formula, symmetry, system, functional, remark, result
Y2PCl3, P4/mmm, -, DFT (PBEsol), doubtful, mean density of states in a window of roughly ±0.4 eV centred on E_F 0.211 states/eV per atom
thortveitite-type yttrium disilicate, -, "aluminum substituting for silicon (AlSi), 25% Al-doped", AM05, -, total spin moment m_s of the cell 0.998 μ_B; largest local spin magnetic moment μ_spin 0.269 μ_B
(110) MgHfN2 surface, "I-42d, #122", film thickness 8.6 Å, LAK, -, conduction band minimum below the vacuum level 2.74 eV
(010) MgYRu surface, "Cmcm, #63", film thickness 4.5 Å, DFT (PBEsol), -, calculated energy band gap 0.00 eV
(11-20) MoIr surface, "P-6m2, #187", film thickness 5.5 Å, MACE-MPA-0 (machine-learned potential), -, γ_surf 3.00 J m-2
(0001) Na3As-type sodium antimonide surface, -, film thickness 14.2 Å, DFT (PBEsol), -, γ_surf 0.28 J m-2
(001) Co2AgCu2 surface, "C2/m, #12", film thickness 4.3 Å, EAM (force field), -, γ_surf 2.08 J m-2
ZrRuSi, "P-62m, #189", -, vdW-DF-C09, doubtful: it includes the strain energy of another functional's geometry, ΔH_f -0.97 eV atom⁻¹
InGa3Al2N6, "P3m1, #156", "carbon substituting for nitrogen (CN) (next to 1 Ga and 3 In), 16.7% C-doped", PBE+D3, doubtful, total spin moment m_s of the cell 0.211 μ_B; largest local spin magnetic moment μ_spin 0.067 μ_B
CsSrBr3 (cesium strontium bromide), "Pnma, #62", "(001) surface plane, film thickness 8.1 Å", WC, doubtful: it includes the strain energy of another functional's geometry, γ_surf 0.25 J m-2
ordered WSe1.25Te0.75, "Pm, #6", -, rev-vdW-DF2, -, unit-cell edge length a 5.859 Å; unit-cell parameter b 3.390 Å; unit cell dimension c 13.63 Å
(100) ordered Mg0.5Zn0.5F2 surface, "Cmmm, #65", film thickness 16.8 Å, DFT (PBE), -, mean nearest-neighbour (NN) spacing 2.006 Å; slab thickness between the outermost nuclei 16.02 Å; shortest interatomic distance 1.916 Å
WMoSe2Te2, "Pm, #6", "antimony substituting for selenium (SbSe) (site 3 of 4), 25% Sb-doped", DFT (PBE), -, mean density of states in a window of roughly ±0.4 eV centred on E_F 0.356 states/eV per atom
PdNb2S6, -, sheet, DFT (r2SCAN), -, work function 5.71 eV
As, Cmce, "sheet, 2 layers", DFT-LDA, -, conduction band minimum below the vacuum level 4.30 eV
ordered In0.5Ga0.5P, "P3m1, #156", "neutral phosphorus-site vacancy (VP) (next to 4 In), 32-atom simulation cell, with respect to the elemental phases", PET-OMat-S (machine-learned potential), -, energy of formation 1.86 eV